Calculations on Y2Cu7Al12 in P-3 with r2SCAN meta-GGA yield a nearest neighbours (Cu–Al) of 2.47 Å and a nearest neighbours (Y–Cu) of 3.04 Å.

With r²SCAN+rVV10, we obtain for PdCr3Te8 in R-3m a magnetisation of 0.29 T and a spin polarisation at Fermi level of 17 %.

With r2SCAN meta-GGA, we obtain for Ca2TaNbN4 in P2/m an elastic constant (C46) of 21.4 GPa.

Calculations on V12GaSn3 in Pmmm with r2SCAN meta-GGA yield a field gradient Vzz (Ga) of -1.54 ×10²¹ V/m², a field gradient's asymmetry (Ga) of 0.65, a quadrupole coupling size (Ga) of 6.38 MHz and a highest NQR line (Ga) of 3.41 MHz.